Simulation summary

Within MACE-MPA-0 (machine-learned potential), Ru3OsP2O10 (C2/m) is found to have a highest zone-center phonon frequency of the computed cell of 904.1 1/cm and an Os2PO5–Ru2PO5 mixing energy (I41/amd endmembers as reference) of -3.988 meV atom⁻¹.
a (101)-oriented Y2SiSe surface (I41/amd, tetragonal) (10.3 Å film) was studied in PBEsol, where its DOS near EF (about ±0.2 eV) equals 0.230 states/eV per atom.
Within SCAN, a (110)-oriented SrCaSn surface (F-43m, cubic) (13.6 Å film) is found to have an electron affinity of 2.83 eV.
a (11-20)-oriented CaZnGe surface (P63/mmc, hexagonal) (8.5 Å film) was studied in HSE06, where its VBM depth below vacuum equals 3.75 eV.